Formula	Symmetry	Case	expt.	Method	Remark	Magnetic moment per atom [μ_B/atom]
cementite (Fe₃C)	-	-	saturation moment per atom 1.2 μB (cementite, 291 K, average per Fe atom at 18 C)	DFT-HSE06	-	2.13
Fe₂PdAl₂B₂ (100)	No. 65	film thickness 5.8 Å	-	DFT-PBEsol	-	0.25
NbMoHfTiO₈	No. 3	-	-	DFT (LDA)	-	0.22
YFeCrSi₂	No. 119	-	-	DFT-r2SCAN	-	0.78
VNbO₄ (001)	No. 12	film thickness 18.7 Å	-	AM05	-	0.33
NbAu4	-	(0001) film, about 12 Å thick ({111} on the underlying cubic axes), with Ni for the outermost Au	-	PBEsol+SOC	doubtful	0.22
CoNiCu3	R3m	-	-	SOGGA	-	0.31
NiO2F	C2221	(110) surface, 11.9 Å film	-	DFT-HSE06	doubtful: the cells may be in different spin or electronic states, so their differences needn't come from the stated change	0.25
Sm₂CN₂O₂	No. 164	-	-	DFT-PBEsol	-	1.43
GdMn₂Si₂ (100)	No. 139	film thickness 3.9 Å	-	HSE03	-	3.10
Ba₂CoB₂O₆	No. 12	-	-	DFT-r2SCAN	not the ground state	0.27
U₂RuC₂ (001)	No. 139	film thickness 12.3 Å	-	DFT-PBEsol	doubtful	0.28
Hf5MnSb2	I4/mcm	(101) surface, 4.9 Å film	-	DFT-PBEsol	-	0.00
CrIr (110)	No. 123	film thickness 9.3 Å	-	TASK	doubtful: the cells may be in different spin or electronic states, so their differences needn't come from the stated change	1.63
ordered K₀.₅Rb₀.₅UO₃	No. 225	-	-	DFT-r2SCAN	-	0.20
Cu₃GeO₄	No. 31	-	-	DFT-PBEsol	-	0.12
CsTiTe2	C2/c	-	-	r2SCAN+D3(BJ)	-	0.25
Pt4Co3NiGa4	P-1	-	-	DFT-r2SCAN	-	0.42
TiCo₃	-	(0001) thin film, slab thickness of about 8 Å	-	PBEsol+SOC	-	0.74
scheelite-type ErVO₄ (001)	-	film thickness 5.5 Å	-	DFT-PBEsol	-	0.50
Cs₄IrSO₃	No. 8	-	-	DFT-PBEsol	-	0.11
Co₂Pd₂Ni₃ (010)	No. 44	film thickness 8.8 Å	-	DFT (LDA)	-	0.93
HfTi3Mn2	P4/mmm	(101) surface, 8.6 Å film	-	DFT-r2SCAN	doubtful	0.22
NiF₃	No. 148	-	-	DFT-PBEsol	-	0.25
Ba3FeSn2O9	P-3m1	-	-	DFT-HSE06	-	0.27
WCo2Ni	I-4m2	(100) surface, 5.3 Å film	-	DFT-r2SCAN	doubtful	0.66
Zr₂Fe₃Si (101̄0)	No. 194	film thickness 4.3 Å	-	DFT-HSE06	-	1.27
V₂WFe (110)	No. 225	film thickness 6.2 Å	-	DFT (LDA)	doubtful	0.19
HfMn₆Sn₆ (101̄1)	No. 191	film thickness 12.2 Å	-	v2-sregTM	-	1.09
CsCrSe₂ (112̄0)	No. 166	film thickness 7.7 Å	-	DFT-r2SCAN	-	0.75
Sc₂Fe₂CSn₂ (010)	No. 12	film thickness 6.7 Å	-	DFT-HSE06	-	0.67
Cr4AlGeC2	P-6m2	(11-20) surface, 7.1 Å film	-	DFT-PBEsol	-	0.46